1. rhombohedral Mn<sub>2</sub>OS (No. 166), non-spin-polarized: PBE+U DOS within ~0.4 eV of E<sub>F</sub> 0.839 states/eV per atom
2. Al2NP (P3m1), at 5 GPa: GGA-PBE cell length a 3.451 Å, c-axis lattice parameter 11.38 Å, mass density 2.800 g/cc, mean nearest-neighbor separation 2.035 Å, distance from nitrogen to the closest atom in its first coordination shell 1.871 Å, longest N–neighbour distance in the first coordination sphere 2.044 Å